Calculated properties

The vacancy–Si complex (v_Ga–Si_Ga) in wurtzite GaN (charge 0, spin 1, about C1 symmetry, nucleus: Ga with 4 N at 1.93 to 1.95 Å, 1.93 Å from the atom with the most spin) was studied in HSE06 (remark: the ground state is unsure), where its nuclear quadrupole coupling constant (NQCC) of gallium-69 equals 9.36 MHz, its nuclear quadrupole coupling asymmetry η equals 0.74, its local spin population from Voronoi analysis equals -0.002 electrons, its local s-channel spin population (PAW-sphere projection) equals -0.005 electrons, its p-orbital spin population in the atom's PAW sphere equals -0.010 electrons and its d-orbital spin population in the atom's PAW sphere equals 0.010 electrons.
A missing Ga atom (v_Ga) in β-Ga2O3 (charge 0, spin 1/2, on the Ga site with 4 O at a mean 1.84 Å, about C1 symmetry, nucleus: Ga with 6 O at 1.92 to 2.20 Å, 2.2 Å from the atom with the most spin) was studied in HSE06 (remark: this charge is never the stable one; the sign means little, as η is near 1), where its nuclear quadrupole coupling constant (NQCC) of gallium-69 equals -19.8 MHz and its nuclear quadrupole coupling asymmetry η equals 1.
Substitutional Se on the O site (Se_O) in InGaZnO4 (space group P2/m) (Ga and Zn ordered in rows, charge +1, spin 1/2, on the O site with 2 Ga and 2 Zn at a mean 2.03 Å, about Cs symmetry, nucleus: Ga with 3 O at 1.81 to 1.88 Å and 1 Se at 2.33 Å, 2.33 Å from the atom with the most spin, mean of 2 alike) was studied in DD-PBE0 on HSE06 geometries (remark: this charge is never the stable one; the sign means little, as η is near 1), where its nuclear quadrupole coupling constant (NQCC) of gallium-69 equals 29.9 MHz.